Calculated properties

formula  method  remark  barrier height for holes going from the bottom layer to the top layer [eV]
bilayer with GaSe on top of phosphorene  r²SCAN+rVV10 with HSE06 band edges  this method failed a lab check: barrier for holes  0.988
bilayer with MoSeS on top of PtSe2  r²SCAN+rVV10 with HSE06 band edges  this method failed a lab check: barrier for holes  0.423
Bi2Te3 on TiNBr  r²SCAN+rVV10 with HSE06 band edges  unreliable, as it has next to no gap; this method failed a lab check: barrier for holes  -1.20
bilayer with CaFI on top of WSTe  r²SCAN+rVV10 with HSE06 band edges  this method failed a lab check: barrier for holes  2.44
bilayer with SrFI on top of BiOBr  r²SCAN+rVV10 with HSE06 band edges  this method failed a lab check: barrier for holes  -0.731
Mg(OH)2 on MoSSe  r²SCAN+rVV10 with HSE06 band edges  this method failed a lab check: barrier for holes  0.120
MgBr2 on ZrSeS  r²SCAN+rVV10 with HSE06 band edges  this method failed a lab check: barrier for holes  1.78
bilayer with BiOCl on top of Mo0.5W0.5S2  r²SCAN+rVV10 with HSE06 band edges  this method failed a lab check: barrier for holes  2.12